DFT results

one Cs atom on a perfect hexagonal SiO2 bilayer sheet without a substrate was studied in rev-vdW-DF2 on r2SCAN+rVV10 geometries (remark: not checked against measurements), where its barrier to pass through the sheet from where it lands equals 2.94 eV.
Within RPBE on r2SCAN+rVV10 geometries, one Ga atom on free-standing pristine monolayer 1T-HfS2 (remark: not checked against measurements; may not be converged) is found to have a barrier to pass through the sheet from where it lands of 4.30 eV.
Within rev-vdW-DF2 on r2SCAN+rVV10 geometries, one Hf atom on free-standing monolayer h-BN with a six-atom hole (one ring) whose 6 rim atoms each carry one H (remark: not checked against measurements; a trap on the path costs more to leave; assumes that the spin changes freely) is found to have a barrier to pass through the sheet from where it lands of 0.38 eV.
Within RPBE on r2SCAN+rVV10 geometries, Sb adatom on a free-standing graphene monolayer with one missing C atom (remark: not checked against measurements) is found to have a barrier to pass through the sheet from where it lands of 5.74 eV.
one Au atom on free-standing pristine graphene, at 6% biaxial tension was studied in RPBE on r2SCAN+rVV10 geometries (remark: not checked against measurements), where its barrier to pass through the sheet from where it lands equals 8.51 eV.
free-standing monolayer 1H-MoS2 at 4% biaxial tension with two S vacancies, one in each face and as close as possible, plus one adsorbed Li atom was studied in rev-vdW-DF2 on r2SCAN+rVV10 geometries (remark: not checked against measurements), where its barrier to pass through the sheet from where it lands equals 2.63 eV.
lone tantalum atom on a free-standing one-layer 1T-ZrS2 membrane with two S vacancies, one in each face and as near each other as possible was studied in HSE06+rVV10 on r2SCAN+rVV10 geometries (remark: not checked against measurements; the empty opening is metastable; a trap on the path costs more to leave), where its barrier to pass through the sheet from where it lands equals 1.23 eV.
Within HSE06+rVV10 on r2SCAN+rVV10 geometries, one Co atom on a free-standing h-BN sheet, one layer thick, with a 21.8° grain boundary built from 5-7 dislocation cores with B-B bonds (remark: not checked against measurements; assumes that the spin changes freely) is found to have a barrier to pass through the sheet from where it lands (from above) of 2.24 eV and a barrier to pass through the sheet from where it lands (from below) of 1.97 eV.
Within RPBE on r2SCAN+rVV10 geometries, one Zr atom on free-standing monolayer 1H-MoS2 with two neighbouring empty S columns (remark: not checked against measurements; a trap on the path costs more to leave; assumes that the spin changes freely; leaving the opening costs more) is found to have a barrier to pass through the sheet from where it lands of 2.61 eV.
Within RPBE on r2SCAN+rVV10 geometries, one Na atom on free-standing monolayer h-BN with a single B vacancy, at 4% biaxial tension (remark: not checked against measurements; leaving the opening costs more) is found to have a barrier to pass through the sheet from where it lands of 2.49 eV.
a lone Fe atom on free-standing graphene with a six-atom hole made by deleting a single ring was studied in r2SCAN+rVV10 (remark: not checked against measurements; the atom falls into the opening, which then holds it; leaving the opening costs more), where its barrier to pass through the sheet from where it lands equals 0.00 eV.
lone ruthenium atom on a free-standing one-layer 1T-PtS2 membrane with one missing S atom in the top face was studied in r2SCAN+rVV10 (remark: not checked against measurements; from below, a trap on the path costs more to leave; assumes that the spin changes freely), where its barrier to pass through the sheet from where it lands (from above) equals 2.32 eV and its barrier to pass through the sheet from where it lands (from below) equals 1.44 eV.
Within HSE06+rVV10 on r2SCAN+rVV10 geometries, one Re atom on a perfect hexagonal SiO2 bilayer sheet without a substrate (remark: not checked against measurements) is found to have a barrier to pass through the sheet from where it lands of 1.46 eV.
Within HSE06+rVV10 on r2SCAN+rVV10 geometries, single Pt atom on suspended graphene with a one-ring pore (six C atoms removed) and O substituted at its 6 rim sites (remark: not checked against measurements) is found to have a barrier to pass through the sheet from where it lands of 2.20 eV.
single ruthenium adatom on a suspended pristine graphene membrane was studied in rev-vdW-DF2 on r2SCAN+rVV10 geometries (remark: not checked against measurements), where its barrier to pass through the sheet from where it lands equals 7.30 eV.
one Sr atom on free-standing pristine monolayer h-BN was studied in HSE06+rVV10 on r2SCAN+rVV10 geometries (remark: not checked against measurements), where its barrier to pass through the sheet from where it lands equals 9.73 eV.
Within r2SCAN+rVV10, one Pd atom adsorbed on a freestanding 1H-MoS2 monolayer bearing one upper-surface V_S, at 2% biaxial tension (remark: not checked against measurements) is found to have a barrier to pass through the sheet from where it lands (from above) of 4.96 eV and a barrier to pass through the sheet from where it lands (from below) of 2.99 eV.
Within RPBE on r2SCAN+rVV10 geometries, one Mg atom on freestanding graphene containing a 55-77 Stone-Wales defect (remark: not checked against measurements) is found to have a barrier to pass through the sheet from where it lands of 4.98 eV.
GaS monolayer, free-standing, with one top-side S point vacancy and one In atom was studied in r2SCAN+rVV10 (remark: not checked against measurements), where its barrier to pass through the sheet from where it lands (from above) equals 2.84 eV and its barrier to pass through the sheet from where it lands (from below) equals 2.64 eV.
Within rev-vdW-DF2 on r2SCAN+rVV10 geometries, one W atom on free-standing pristine monolayer h-BN (remark: not checked against measurements; assumes that the spin changes freely) is found to have a barrier to pass through the sheet from where it lands of 3.53 eV.
isolated zirconium atom on a free-standing hexagonal BN monolayer with a divacancy was studied in HSE06+rVV10 on r2SCAN+rVV10 geometries (remark: not checked against measurements; an electronic state is unsure; leaving the opening costs more), where its barrier to pass through the sheet from where it lands equals 1.49 eV.
lone yttrium atom on a free-standing one-layer 1T-TiS2 membrane with two S vacancies, one in each face and as near each other as possible was studied in HSE06+rVV10 on r2SCAN+rVV10 geometries (remark: not checked against measurements; the empty opening is metastable; assumes that the spin changes freely), where its barrier to pass through the sheet from where it lands equals 1.04 eV and its barrier to pass through the sheet from its deepest site equals 1.04 eV.
single Rh atom on freestanding 1H-phase WS2 monolayer with two S vacancies on opposite faces at nearest sites was studied in HSE06+rVV10 on r2SCAN+rVV10 geometries (remark: not checked against measurements), where its barrier to pass through the sheet from where it lands equals 3.43 eV.
single molybdenum adatom on suspended monolayer SnS2 (1T polytype) without defects was studied in r2SCAN+rVV10 (remark: not checked against measurements; a trap on the path costs more to leave; assumes that the spin changes freely), where its barrier to pass through the sheet from where it lands equals 1.50 eV.
Within r2SCAN+rVV10, single Sc atom on suspended graphene with a one-ring pore (six C atoms removed) and O substituted at its 6 rim sites (remark: not checked against measurements; the atom falls into the opening, which then holds it; leaving the opening costs more) is found to have a barrier to pass through the sheet from where it lands of 0.00 eV.
single Ag atom on suspended 1H-MoS2 monolayer with three S-column vacancies surrounding a single ring was studied in RPBE on r2SCAN+rVV10 geometries (remark: not checked against measurements; assumes that the spin changes freely), where its barrier to pass through the sheet from where it lands equals 2.99 eV.
Within r2SCAN+rVV10, In adatom on free-standing 1H-MoSe2 monolayer with a Mo monovacancy (remark: not checked against measurements; the atom falls into the opening, which then holds it; a hop in from further out wasn't calculated; leaving the opening costs more) is found to have a barrier to pass through the sheet from where it lands of 0.00 eV.
isolated W atom on defective free-standing ML 1H-NbS2 (one V_S, upper S sublayer) was studied in RPBE on rev-vdW-DF2 geometries (remark: not checked against measurements; a trap on the path costs more to leave; from below, a trap on the path costs more to leave), where its barrier to pass through the sheet from where it lands (from above) equals 1.01 eV and its barrier to pass through the sheet from where it lands (from below) equals 1.08 eV.
Within RPBE on r2SCAN+rVV10 geometries, Cu adatom on free-standing 1H-WSe2 monolayer with a WSe_3 vacancy cut from the upper face, one W removed with three of its Se neighbours (remark: not checked against measurements; leaving the opening costs more) is found to have a barrier to pass through the sheet from where it lands (from above) of 0.00 eV and a barrier to pass through the sheet from where it lands (from below) of 0.01 eV.
Within rev-vdW-DF2 on r2SCAN+rVV10 geometries, one Nb atom on free-standing pristine monolayer 1H-MoTe2 (remark: not checked against measurements; the top is a crossing of two electronic states; a trap on the path costs more to leave; assumes that the spin changes freely) is found to have a barrier to pass through the sheet from where it lands of 0.38 eV.
one Co adatom on free-standing graphene with a H-saturated four-atom hole (one C and its three neighbours removed), one H per each of 6 edge atoms was studied in HSE06+rVV10 on r2SCAN+rVV10 geometries (remark: not checked against measurements; leaving the opening costs more), where its barrier to pass through the sheet from where it lands equals 0.99 eV.
single Mg atom on freestanding pristine monolayer 1H-WSe2 was studied in rev-vdW-DF2 on r2SCAN+rVV10 geometries (remark: not checked against measurements), where its barrier to pass through the sheet from where it lands equals 4.26 eV.